At the r²SCAN level, molybdenum in an interstitial position in ordered AlSb0.125As0.875 (F-43m) (ordered phase of the alloy) shows a distance from the Mo atom to its nearest neighbour, Al (charge +2) of 2.61 Å, a distance from the Mo atom to its nearest neighbour, Al (charge +1) of 2.57 Å and a distance from the Mo atom to its nearest neighbour, Al (charge 0) of 2.56 Å.